First-principles data

compound  symmetry  system  method  result  measured
cubic Ag₄CdCa  F4̄3m, No. 216  -  r2SCAN  density 7.936 g/cm³; mean distance to the nearest neighbour 2.941 Å; lattice constant a 7.877 Å; mean distance from the Cd site to its 16 nearest neighbours 3.301 Å  -
tetragonal PbGeAs₂  I4̄2d, No. 122  -  PBEsol  density 7.053 g/cm³; mean distance to the nearest neighbour 2.570 Å; lattice constant a 7.041 Å; lattice constant c 8.161 Å; mean distance from the Pb site to its 4 nearest neighbours 2.991 Å  -
Cs2NaIrF6  Fm-3m  -  HSE06  density 5.734 g/cm³; mean distance to the nearest neighbour 2.285 Å; lattice constant a 8.834 Å; mean distance from the Cs site to its 12 nearest neighbours 3.128 Å  -
ZrTi2CdIn2  I4/mmm  -  r2SCAN  density 7.411 g/cm³; mean distance to the nearest neighbour 3.004 Å; lattice constant a 4.258 Å; lattice constant c 26.16 Å; mean distance from the Cd site to its 12 nearest neighbours 3.048 Å  -
tetragonal V₃HfP₂  I4mm, No. 107  -  r2SCAN  density 7.802 g/cm³; mean distance to the nearest neighbour 2.501 Å; lattice constant a 3.552 Å; lattice constant c 13.27 Å; mean distance from the V site to its first shell of neighbours 2.520 Å  -
tetragonal CuRh₂ScB  P4/mmm, No. 123  -  r2SCAN  density 8.049 g/cm³; mean distance to the nearest neighbour 2.187 Å; lattice constant a 4.111 Å; lattice constant c 3.968 Å; mean distance from the Cu site to its 2 nearest neighbours 1.984 Å  -
LiVCoAl  F-43m  +1.2% biaxial strain in the (001) plane  HSE06  density 5.109 g/cm³; mean distance to the nearest neighbour 2.476 Å; shortest distance from Co to its first shell of neighbours 2.476 Å; longest distance from Co to its first shell of neighbours 2.476 Å; strain normal to the (001) plane -0.830 %  -
rhombohedral NiW₃Ta₂  R3̄m, No. 166  -  r2SCAN  density 16.73 g/cm³; mean distance to the nearest neighbour 2.716 Å; lattice constant a 5.130 Å; lattice constant c 12.70 Å; mean distance from the W site to its 6 nearest neighbours 2.571 Å  -
rhombohedral Ga₅PAsSb₃  R3m, No. 160  -  r2SCAN  density 5.264 g/cm³; mean distance to the nearest neighbour 2.506 Å; lattice constant a 4.182 Å; lattice constant c 51.23 Å; mean distance from the Ga site to its 4 nearest neighbours 2.563 Å  -
ScHfPtZn  P4mm  -  PBEsol  density 11.45 g/cm³; mean distance to the nearest neighbour 2.824 Å; lattice constant a 3.296 Å; lattice constant c 6.461 Å; mean distance from the Pt site to its 8 nearest neighbours 2.831 Å  -
rhombohedral In₂Ga₃AsBi₄  R3m, No. 160  -  r2SCAN  density 6.848 g/cm³; mean distance to the nearest neighbour 2.730 Å; lattice constant a 4.516 Å; lattice constant c 55.60 Å; mean distance from the Ga site to its 4 nearest neighbours 2.735 Å  -
hexagonal silver(I) cyanide  P6mm, No. 183  -  HSE06+D3  density 3.692 g/cm³; mean distance to the nearest neighbour 1.441 Å; lattice constant a 3.658 Å; lattice constant c 5.197 Å; mean distance from the Ag site to its 2 nearest neighbours 2.021 Å  AgCN (R3m): density 3950 kg/m³ (298 K)
tetragonal SnNi₈  I4/mmm, No. 139  -  r2SCAN  density 9.486 g/cm³; mean distance to the nearest neighbour 2.437 Å; lattice constant a 7.572 Å; lattice constant c 3.592 Å; mean distance from the Ni site to its 12 nearest neighbours 2.523 Å  -
hexagonal PdAg₅  P6̄2m, No. 189  -  r2SCAN  density 10.60 g/cm³; mean distance to the nearest neighbour 2.852 Å; lattice constant a 4.973 Å; lattice constant c 4.721 Å; mean distance from the Pd site to its 12 nearest neighbours 2.872 Å  -
tetragonal thallium indium telluride  I4̄m2, No. 119  -  r2SCAN  density 6.669 g/cm³; mean distance to the nearest neighbour 3.029 Å; lattice constant a 4.344 Å; lattice constant c 15.16 Å; mean distance from the Tl site to its 8 nearest neighbours 3.663 Å  -
orthorhombic tantalum disilicide  Cmcm, No. 63  -  r2SCAN  density 8.796 g/cm³; mean distance to the nearest neighbour 2.513 Å; lattice constant a 3.537 Å; lattice constant b 14.24 Å; lattice constant c 3.556 Å; mean distance from the Ta site to its 10 nearest neighbours 2.707 Å  TaSi2 (CrSi2 type (C40), P6222): density 9.072 g/cm³ (X-ray density)
orthorhombic Zn₂CdBeSe₄  Pmm2, No. 25  -  r2SCAN  density 5.209 g/cm³; mean distance to the nearest neighbour 2.413 Å; lattice constant a 3.961 Å; lattice constant b 3.962 Å; lattice constant c 11.54 Å; mean distance from the Be site to its 4 nearest neighbours 2.305 Å  -
trigonal LaBa₂S₃  P3̄m1, No. 164  -  r2SCAN  density 4.697 g/cm³; mean distance to the nearest neighbour 3.065 Å; lattice constant a 4.362 Å; lattice constant c 10.94 Å; mean distance from the Ba site to its 6 nearest neighbours 3.175 Å  -
tetragonal Na₂N₃Br  P4/mbm, No. 127  -  HSE06  density 2.663 g/cm³; mean distance to the nearest neighbour 2.022 Å; lattice constant a 5.545 Å; lattice constant c 6.810 Å; mean distance from the Na site to its 4 nearest neighbours 2.663 Å  -
ZnSn3  I4/mmm  -  PBEsol  density 7.341 g/cm³; mean distance to the nearest neighbour 3.161 Å; lattice constant a 4.845 Å; lattice constant c 8.125 Å; mean distance from the Zn site to its 12 nearest neighbours 3.249 Å  -
Al7P2As3Sb2  R3m  -  r2SCAN  density 3.562 g/cm³; mean distance to the nearest neighbour 2.453 Å; lattice constant a 4.072 Å; lattice constant c 70.05 Å; mean distance from the Al site to its 4 nearest neighbours 2.499 Å  -
rhombohedral GeSi₄C₅  R3m, No. 160  -  r2SCAN  density 3.822 g/cm³; mean distance to the nearest neighbour 1.890 Å; lattice constant a 3.111 Å; lattice constant c 38.11 Å; mean distance from the Ge site to its 4 nearest neighbours 1.943 Å  -
Mg2Zn6S5Se3  P3m1  -  r2SCAN  density 4.044 g/cm³; mean distance to the nearest neighbour 2.375 Å; lattice constant a 3.923 Å; lattice constant c 25.82 Å; mean distance from the Mg site to its 4 nearest neighbours 2.485 Å  -
MgY2InO  P4/mmm  -  r2SCAN  density 5.030 g/cm³; mean distance to the nearest neighbour 2.566 Å; mean distance from Y to its 2 nearest neighbours 2.337 Å; mean distance from In to its 2 nearest neighbours 2.515 Å  -